DFT results

When a $\mathrm{Al_{Ge}}$-$\mathrm{Al_{Ge}}$ pair in α-quartz germania in P3$_{1}$21 (charge -1, spin 1/2, about C1 symmetry, nucleus: Ge with 4 O at 1.70 to 1.75 Å, 3.66 Å from the atom with the most spin) is calculated with HSE (remark: the isotropic part lacks core polarization), the smallest-magnitude principal value of the ⁷³Ge hyperfine tensor is 0.82 MHz, the intermediate-magnitude principal value of the ⁷³Ge hyperfine tensor is 1.03 MHz and the largest-magnitude principal value of the ⁷³Ge hyperfine tensor is 1.06 MHz.